Calculated properties

Zn6Ga8Al in P-31m / DFT (r2SCAN) / Fermi-level density of states: 0.31 per eV per atom
GaAuCa2 in P2_1/m, no. 11 / DFT (r2SCAN) / Fermi-level density of states: 0.69 per eV per atom
In5CrCa in P4/mmm, no. 123 / DFT (r2SCAN) / Fermi-level density of states: 0.36 per eV per atom
V23C6 in Fm-3m, no. 225 / DFT (r2SCAN) / Fermi-level density of states: 0.81 per eV per atom
Y3ZnSn3 in C2/m / DFT (r2SCAN) / Fermi-level density of states: 0.47 per eV per atom
ZrCu4Ge2 in P42/mnm / DFT (r2SCAN) / Fermi-level density of states: 0.35 per eV per atom
PtIrGe2 in P2_1/m, no. 11 / DFT (r2SCAN) / Fermi-level density of states: 0.14 per eV per atom
Ru5Mo in Cm, no. 8 / DFT (r2SCAN) / Fermi-level density of states: 0.81 per eV per atom
ZnCuCa in Imm2, no. 44 / DFT (r2SCAN) / Fermi-level density of states: 0.51 per eV per atom
Ti10O13 in C2/m, no. 12 / r2SCAN+U / Fermi-level density of states: 0.089 per eV per atom
Sn6Te5S in C2/m / r2SCAN+rVV10 / Fermi-level density of states: 0.006 per eV per atom
Sc6C2O in C2/m, no. 12 / DFT (r2SCAN) / Fermi-level density of states: 0.55 per eV per atom
NiPTe in Pmn2_1, no. 31 / DFT (r2SCAN) / Fermi-level density of states: 0.54 per eV per atom
CrMn2Ru5 in Cm / DFT (r2SCAN) / Fermi-level density of states: 0.90 per eV per atom
Y4N3F in Cmmm, no. 65 / DFT (r2SCAN) / Fermi-level density of states: 0.28 per eV per atom
CuPt3La2P4 in P-4m2, no. 115 / DFT (r2SCAN) / Fermi-level density of states: 0.24 per eV per atom